DFT results

With HSE06, we obtain for rhombohedral Co₃Pd₂ (R-3m) (no spin) (remark: doubtful: it includes the strain energy of another functional's geometry) an energy relative to the ferromagnetic start of 1558 meV per Co atom.
Calculations on orthorhombic Co₅Si (Cmmm) (no spin) with r²SCAN (remark: doubtful: it includes the strain energy of another functional's geometry) yield an energy relative to the ferromagnetic start of 233.3 meV per Co atom.
Calculations on trigonal RbCoBiCl₆ (P312) (no spin) with vdW-DF (remark: doubtful: it relaxed to a cell whose proportions differ from the given one's by over 8%) yield an energy relative to the ferromagnetic start of 851.2 meV per Co atom.
Calculations on rhombohedral BaCoC₂O₆ (R-3m) (spins alternating (0001) planes) with r2SCAN+rVV10 (remark: doubtful: it includes the strain energy of another functional's geometry) yield an energy relative to the ferromagnetic start of 0.56 meV per Co atom.
Calculations on chi-WCo₃ (spins alternating (0001) planes) with TM (remark: doubtful: it includes the strain energy of another functional's geometry) yield an energy relative to the ferromagnetic start of 15.40 meV per Co atom.
With vdW-DF-C09, we obtain for trigonal Co₆N (P-31m) (no spin) (remark: doubtful: it includes the strain energy of another functional's geometry) an energy relative to the ferromagnetic start of 114.4 meV per Co atom.
With vdW-DF-C09, we obtain for monoclinic Co₃Sn₄ (C2/m) (no spin) (remark: doubtful: it includes the strain energy of another functional's geometry) an energy relative to the ferromagnetic start of 5.23 meV per Co atom.
With BEEF-vdW, we obtain for orthorhombic CoGa₂O₆ (Pnnm) (no spin) (remark: doubtful: it includes the strain energy of another functional's geometry) an energy relative to the ferromagnetic start of 420.3 meV per Co atom.
Calculations on rhombohedral Co₂Al₅ (R-3m) (spins alternating (11-20) planes) with r²SCAN (remark: doubtful: it includes the strain energy of another functional's geometry) yield an energy relative to the ferromagnetic start of 17.56 meV per Co atom.
With r2SCAN-L, we obtain for Y2CoWO6 (R-3) (no spin) (remark: doubtful: it includes the strain energy of another functional's geometry) an energy relative to the ferromagnetic start of 1023 meV per Co atom.
With HSEsol, we obtain for Co6SnTeSe (I4mm) (no spin) (remark: doubtful: it includes the strain energy of another functional's geometry) an energy relative to the ferromagnetic start of 499.6 meV per Co atom.
With vdW-DF-cx, we obtain for tetragonal CoSnF₆ (I4/m) (spins alternating (001) planes) (remark: doubtful: it includes the strain energy of another functional's geometry) an energy relative to the ferromagnetic start of -6.94 meV per Co atom.
Calculations on LiCoCl3 (Cmc21) (spins alternating (001) planes) with HSE06+D3(BJ) (remark: doubtful: it includes the strain energy of another functional's geometry) yield an energy relative to the ferromagnetic start of 0.19 meV per Co atom.
Calculations on orthorhombic Co₈InSiAl₆ (Fmmm) (spins alternating (010) planes) with r²SCAN (remark: doubtful: it includes the strain energy of another functional's geometry) yield an energy relative to the ferromagnetic start of -6.03 meV per Co atom.
With RPA@PBEsol, we obtain for tetragonal WCo₂Pt (I-4m2) (spins alternating (001) planes) (remark: doubtful: it includes the strain energy of another functional's geometry) an energy relative to the ferromagnetic start of 2.36 meV per Co atom.
With optB88-vdW, we obtain for monoclinic Co₄Ag₃Al (Cm) (no spin) (remark: doubtful: it includes the strain energy of another functional's geometry) an energy relative to the ferromagnetic start of 136.6 meV per Co atom.
With PBEsol, we obtain for tetragonal Pd₄Co₅ (I4/mmm) (no spin) (remark: doubtful) an energy relative to the ferromagnetic start of 416.2 meV per Co atom.
With r2SCAN+rVV10, we obtain for tetragonal CoZr₄N₅ (I4/m) (spins alternating (110) planes) (remark: doubtful: it includes the strain energy of another functional's geometry) an energy relative to the ferromagnetic start of 30.10 meV per Co atom.
Calculations on orthorhombic ScZr₅Co₆ (Immm) (no spin) with r²SCAN (remark: doubtful: it includes the strain energy of another functional's geometry) yield an energy relative to the ferromagnetic start of 333.5 meV per Co atom.
With r²SCAN, we obtain for rhombohedral CoGaB₂O₆ (R-3) (no spin) (remark: doubtful: it includes the strain energy of another functional's geometry) an energy relative to the ferromagnetic start of -547.4 meV per Co atom.
With optPBE-vdW, we obtain for tetragonal CoPt₂ (I4₁/amd) (spins alternating (110) planes) (remark: doubtful: it includes the strain energy of another functional's geometry) an energy relative to the ferromagnetic start of 182.2 meV per Co atom.
With r²SCAN, we obtain for hexagonal La₃CoInS₇ (P6₃) (spins alternating (0001) planes) (remark: doubtful: it includes the strain energy of another functional's geometry) an energy relative to the ferromagnetic start of -189.7 meV per Co atom.
With LDA, we obtain for monoclinic CoPtBr₆ (C2/m) (spins alternating (110) planes) (remark: doubtful: it includes the strain energy of another functional's geometry) an energy relative to the ferromagnetic start of -1.56 meV per Co atom.